DFT results

Q: What does r2SCAN give for zinc sulfide (P63mc) (wurtzite phase, under uniaxial tensile stress in the [2-1-10] direction) (remark: on a k-mesh that may miss the band edges)?
A: The calculated band gap at 27.5% tensile strain is 1.86 eV, the calculated band gap at 30% tensile strain is 1.78 eV and the calculated band gap at 32.5% tensile strain is 1.65 eV.

Q: What does RPBE//r²SCAN+rVV10 give for the reaction O-H* + AlMe3 → O-AlMe2* + CH4 (first ligand exchange) on OH/H-terminated AlN(10-10) (one OH per surface Al, one H per surface N) (0.93 nm² surface cell) (remark: not checked against measurements)?
A: The E_ads before reaction (negative = bound) is -0.26 eV, the reaction energy from separated reactants to separated products is -2.10 eV, the pre-desorption reaction energy E_rxn (vs. separated reactants) is -2.02 eV and the E_des of the gas-phase product is -0.09 eV.

Task: estimate the ωB97X-D3(BJ) result for the TS for gas-phase activation of HI by Co(CH2CHCH2)(CO)2 via oxidative addition to form CoH(CH2CHCH2)I(CO)2 (step 2 of 2 on the singlet surface).
Answer: I–H distance (bond broken in the reaction) 1.93 Å, Mayer bond order of the reaction's scissile I–H bond 0.41, separation of the cobalt and iodine atoms between which the reaction forms a bond 2.57 Å, Mayer bond order for the cobalt–iodine bond established in the course of the reaction 0.66, separation of the cobalt and hydrogen atoms between which the reaction forms a bond 1.52 Å and Mayer bond order for the cobalt–hydrogen bond established in the course of the reaction 0.49

Task: estimate the r²SCAN+rVV10 result for a rearranged form of bare β-Ga2O3(010), after adsorbing 10.2 HCl per nm² (1.37 nm² cell) (remark: a rebuilt layer, which a real surface needn't reach; from a provisional projection).
Answer: mean H-O ICOHP for added hydrogen bonded to 1 O -8.98 eV and ICOBI-derived mean bond order of H–O bonds formed by added H having 1 O in the first coordination shell 0.72

In the lab, Ge (Fd-3m) shows a defect level above the valence band of 0.59 eV (for Au, acceptor).
Q: What does r2SCAN give for Au on Ge's site in diamond-cubic Ge (Fd-3m) (in its lowest form at each charge) (remark: the spin is unsure)?
A: The charge-state transition level (0/−1) referenced to the VBM is 0.16 eV, the pressure derivative of the (0/-1) level position above the valence-band maximum is -3 meV/GPa and the pressure dependence of the (0/-1) level depth below EC, d(EC − ET)/dP is 50 meV/GPa.

Task: estimate the r²SCAN+rVV10 result for a single Nb adatom on Ir(100).
Answer: shortest distance to an Ir atom at the most stable adsorption site 2.50 Å, elevation above the unadsorbed surface's outermost atom at the energetically lowest site 1.67 Å, Bader charge at the lowest-energy site 1.27 e and Hirshfeld spin moment (absolute value) of the adsorbed atom at its global-minimum adsorption site 0.00 Bohr magnetons

Task: estimate the rev-vdW-DF2//r²SCAN+rVV10 result for the reaction 1/2 H2(g) → H(surface) on initially unpassivated molybdenum (100) surface with hydrogen adsorbed to an areal density of 1.3 atoms/nm² (surface unit cell of 0.79 nm²) (remark: r2SCAN+rVV10 missed its lab check; r2SCAN+rVV10's magnetism here may be an artefact).
Answer: ΔEr averaged over coverage from 0 to this value -0.72 eV

Q: What does RPBE//rev-vdW-DF2 give for the reaction ZrF4(g) + 3 SiH3CH3(g) → ZrSi2(s) + SiF4(g) + 3 H2(g) + 3 CH4(g) (remark: this method missed its lab check, putting depositions too far uphill)?
A: The ΔEel for the reaction is -1.03 eV, the reaction free energy at 200 °C with each gas at 1 bar is -2.07 eV, the reaction free energy at 300 °C with each gas at 1 bar is -2.30 eV and the reaction free energy at 400 °C with each gas at 1 bar is -2.54 eV.

Task: estimate the optB88-vdW//rev-vdW-DF2 result for the reaction SiH3CH3* → SiH2CH3* + H* on Si-terminated TaSi2(10-12) precovered with 7.9 Br per nm² (1.53 nm² cell) (remark: the same calculation in rev-vdW-DF2 missed its lab check on clean surfaces' barriers; the surface itself rearranges; an adsorbed state may be short-lived; the layer has a lower arrangement that the search missed; the layer rearranges into a higher form than its reference, and a lower one may exist; may include a further rebuilding of the surface; only an estimate, as no saddle converged).
Answer: Ea from the adsorbed reactant 1.31 eV

Task: estimate the HSE06 result for Zn_Si-F_i in silicon (overall spin moment 1 μB when the defect charge is 0, 0 μB when it is -1) (remark: from an extrapolated curve; such barriers missed their lab check, and real ones can be far lower).
Answer: classical electron-capture energy barrier from the crossing of the configuration-coordinate curves, initial charge 0 0.32 eV and height of the crossing point above the initial-state minimum in the configuration coordinate diagram, hole capture at q = -1 0.21 eV

Q: What does transition-state theory on HSE06-D3(BJ)//r²SCAN+rVV10 with a ωB97M-V cluster correction give for the etch step (*Ge)(*GeH)(*Si)Si(OH) + H2O(g) + H2O(g) → (*Ge)(*Si)Si(OH)2 + *GeH2 + H2O(g) (H2O breaking the Si-Ge dimer bond, with a second H2O as the proton's relay) on (2×1)-reconstructed Si0.5Ge0.5(100) surface with each dimer atom terminated by one hydrogen atom (attack on the 2.46 Å bond of Si, initial distances to O, Si, Ge and Ge of 1.66, 2.36, 2.40 and 2.46 Å respectively, 1.22 nm² slab cell) (remark: r2SCAN+rVV10 missed its lab check on barriers; one random arrangement of the alloy; the saddle may be that of another motion)?
A: The base-10 logarithm of the first-order rate constant in s⁻¹ for reaction of the adsorbed reactant at 25 °C is -4.4, the base-10 logarithm of the first-order rate constant in s⁻¹ for reaction of the adsorbed reactant at 250 °C is 2.3 and the base-10 logarithm of the first-order rate constant in s⁻¹ for reaction of the adsorbed reactant at 600 °C is 5.8.

Q: What does DD-r²SCAN give for the Ni_Ga defect in gallium antimonide (overall spin moment 2 μB when the defect charge is -1, 1 μB when it is -2)?
A: The mass-weighted displacement ΔQ between charge states -1 and -2 is 2.87 amu^½ Å and the ΔR_max between charge states -1 and -2 is 0.12 Å.